Task: estimate the HSE06 hybrid DFT result for a substitutional Mg impurity at the Li site (MgLi) in LiInP₂O₇ in P2₁ (1 in every 6 substituted).
Answer: substitution energy E_sub 1.42 eV

Task: estimate the GGA-PBEsol result for Ga substituting for B in AlB3N4 in P-43m (1 in 12).
Answer: substitution energy E_sub 1.72 eV

Q: What does HSE06 hybrid DFT give for a substitutional S impurity at the Se site (SSe) in chalcopyrite CuGaSe₂ in I4̄2d (1 in every 16 substituted) (remark: doubtful: it includes the strain energy of another functional's geometry)?
A: The substitution energy E_sub is -0.15 eV.

Q: What does GGA-PBEsol give for a substitutional Cd impurity at the Ga site (CdGa) (4-fold site) in lanthanum palladium gallium silicide (La₂Pd₄Ga₃Si) in C222 (1 in every 9 substituted)?
A: The substitution energy E_sub is 0.94 eV.

Q: What does r²SCAN+SOC give for a substitutional Zn impurity at the Ge site (ZnGe) (4-fold site) in lanthanum silver copper germanide (La₂AgCu₄Ge₃) in P4̄m2 (1 in every 12 substituted) (remark: doubtful: it includes the strain energy of another functional's geometry)?
A: The substitution energy E_sub is 0.50 eV.

Task: estimate the HSE06 hybrid DFT result for Bi substituting for Sb in FrPbSb in C2/m (1 in 12) (remark: doubtful: it includes the strain energy of another functional's geometry).
Answer: substitution energy E_sub 0.16 eV

Q: What does GGA-PBEsol give for a substitutional Sn impurity at the Ga site (SnGa) (site 1 of 5) in InGa₅P₂As₄ in Pmm2 (1 in every 10 substituted) (remark: doubtful)?
A: The substitution energy E_sub is 1.36 eV.

Q: What does r2SCAN meta-GGA give for a substitutional Hf impurity at the Ca site (HfCa) (14-fold site) in SrCa₈Mg₄ intermetallic in C2/m (1 in every 16 substituted)?
A: The substitution energy E_sub is 2.17 eV.

Task: estimate the SevenNet-0 (machine-learned potential) result for a substitutional Hg impurity at the Ga site (HgGa) in Cu₂Ga₂SeTe₃ in C2 (1 in every 8 substituted).
Answer: substitution energy E_sub 0.69 eV

Task: estimate the GGA-PBEsol result for a substitutional Pb impurity at the Ga site (PbGa) (5-fold site) in Ba₂CuGa₃Al₄ intermetallic in C222 (1 in every 9 substituted).
Answer: substitution energy E_sub 0.58 eV

Q: What does r2SCAN meta-GGA give for a substitutional Pb impurity at the Al site (PbAl) in Rh₅Al intermetallic in Cmmm (1 in every 6 substituted)?
A: The substitution energy E_sub is 2.42 eV.

Task: estimate the GGA-PBEsol result for Mo substituting for Ti in D019 Ti3In in P63/mmc (1 in 18).
Answer: substitution energy E_sub 0.23 eV

Task: estimate the r²SCAN+SOC result for I substituting for Se in BaAg2SnS2Se2 in C2 (1 in 8) (remark: doubtful: it includes the strain energy of another functional's geometry).
Answer: substitution energy E_sub 1.08 eV

Task: estimate the HSE06 hybrid DFT result for a substitutional Sr impurity at the Ba site (SrBa) in barium oxide (BaO) in P4₂/mnm (1 in every 16 substituted) (remark: doubtful: it includes the strain energy of another functional's geometry).
Answer: substitution energy E_sub -0.16 eV

Task: estimate the r2SCAN meta-GGA result for Ge substituting for Ga in InGa2AlP4 in P-42m (1 in 8).
Answer: substitution energy E_sub 1.94 eV

Task: estimate the GGA-PBEsol result for a substitutional I impurity at the Te site (ITe) (site 1 of 3) in barium aluminum telluride (Ba₂AlTe₄) in P2₁/m (1 in every 16 substituted) (remark: doubtful).
Answer: substitution energy E_sub -0.33 eV

Q: What does DFT-LDA give for a substitutional As impurity at the Pt site (AsPt) in Pt₂In₃ intermetallic in P3̄m1 (1 in every 12 substituted) (remark: doubtful: it includes the strain energy of another functional's geometry)?
A: The substitution energy E_sub is 2.09 eV.

Q: What does HSE06 hybrid DFT give for a substitutional In impurity at the Hg site (InHg) in AgCuHgGeSe₄ in I4̄ (1 in every 4 substituted) (remark: doubtful: it includes the strain energy of another functional's geometry)?
A: The substitution energy E_sub is -0.07 eV.

Task: estimate the DFT-LDA result for P substituting for O (site 2 of 2) in Pb3O4 in P42/mbc (1 in 16) (remark: doubtful: it includes the strain energy of another functional's geometry).
Answer: substitution energy E_sub 4.56 eV

Q: What does r²SCAN+rVV10 give for Sb substituting for Hf in Hf2S in P63/mmc (1 in 16)?
A: The substitution energy E_sub is 1.66 eV.

Q: What does r2SCAN meta-GGA give for a substitutional N impurity at the P site (NP) (site 1 of 2) in Ga₆P₅As in P31m (1 in every 15 substituted)?
A: The substitution energy E_sub is 1.16 eV.

Q: What does r2SCAN meta-GGA give for a substitutional Zn impurity at the Cu site (ZnCu) in CaMg₂Cu₂ intermetallic in I4/mmm (1 in every 10 substituted)?
A: The substitution energy E_sub is -0.26 eV.

Q: What does GGA-PBEsol give for In substituting for Sn (4-fold site) in La2Cu4AlSn3 in C222 (1 in 9)?
A: The substitution energy E_sub is 0.37 eV.

Q: What does PET-OMat-S (machine-learned potential) give for a substitutional W impurity at the Mo site (WMo) (site 1 of 4) in NbMo₇ intermetallic in P4/mmm (1 in every 28 substituted)?
A: The substitution energy E_sub is -0.05 eV.